compound & space group & case & functional & VBM depth below vacuum [eV] \\
\hline
YAcO3 & #62 & (100) facet & r2SCAN & 5.15 \\
KLaTa2O7 & #91 & (110) facet & PBEsol & 5.40 \\
CdIn2GeN4 & #31 & (110) facet & r2SCAN & 5.25 \\
MoSiO5 & #85 & (001) facet & r2SCAN+U+rVV10 & 8.59 \\
ThSiS4 & #142 & (101) facet & r2SCAN & 6.32 \\
Ca3Zr5O13 & #2 & (104) facet & r2SCAN & 6.43 \\
Lu3CuSiSe7 & P63 & (10-10) surface & r2SCAN & 5.62 \\
KBaPdTaO6 & #160 & (11-20) facet & r2SCAN+rVV10 & 6.05 \\